DFT results

- Al7N8Sc in Cm, no. 8, substitutional antimony impurity at the aluminum site (SbAl), ordered alloy, Wyckoff position 2a, coordinated by 4 N at an average distance of 1.91 Å: DD-RSH-CAM shortest Sb–N bond length, q = -2 2.17 Å, displacement of Sb from the lattice site in charge state -2 0.41 Å, shortest Sb–N bond length, q = -4 2.22 Å, displacement of Sb from the lattice site in charge state -4 0.48 Å
- silicon carbodiimide nitride in Aea2, no. 41, substitutional antimony impurity at the silicon site (SbSi): DD-RSH-CAM (remark: this charge state isn't settled) shortest Sb–N bond length, q = +1 1.90 Å, displacement of Sb from the lattice site in charge state +1 0.14 Å, shortest Sb–N bond length, q = -1 2.07 Å, displacement of Sb from the lattice site in charge state -1 0.60 Å, shortest Sb–N bond length, q = -2 2.11 Å, displacement of Sb from the lattice site in charge state -2 0.93 Å
- Al7GaN8 in Cm, no. 8, substitutional antimony impurity at the gallium site (SbGa), ordered alloy: r²SCAN shortest Sb–N bond length, q = -2 2.16 Å, displacement of Sb from the lattice site in charge state -2 0.42 Å
- zinc blende boron nitride, substitutional antimony impurity at the boron site (SbB): HSE shortest Sb–N bond length, q = +2 1.85 Å, displacement of Sb from the lattice site in charge state +2 0.01 Å, shortest Sb–N bond length, q = +1 1.89 Å, displacement of Sb from the lattice site in charge state +1 0.17 Å, shortest Sb–N bond length, q = 0 1.91 Å, displacement of Sb from the lattice site in charge state 0 0.29 Å
- Al7InN8 in Cm, no. 8, substitutional antimony impurity at the indium site (SbIn), ordered alloy: HSE shortest Sb–N bond length, q = -1 2.08 Å, displacement of Sb from the lattice site in charge state -1 0.22 Å
- α-trisilicon tetranitride in P31c, no. 159, substitutional antimony impurity at the silicon site (SbSi), Wyckoff position 6c, coordinated by 4 N at an average distance of 1.74 Å: DD-RSH-CAM (remark: this charge state isn't settled) shortest Sb–N bond length, q = -3 2.07 Å, displacement of Sb from the lattice site in charge state -3 1.72 Å, shortest Sb–N bond length, q = -4 2.11 Å, displacement of Sb from the lattice site in charge state -4 0.61 Å, shortest Sb–N bond length, q = -5 2.19 Å, displacement of Sb from the lattice site in charge state -5 0.60 Å
- wurtzite aluminium nitride, substitutional antimony impurity at the aluminum site (SbAl): DD-RSH-CAM shortest Sb–N bond length, q = -2 2.13 Å, displacement of Sb from the lattice site in charge state -2 0.40 Å, shortest Sb–N bond length, q = -4 2.32 Å, displacement of Sb from the lattice site in charge state -4 0.53 Å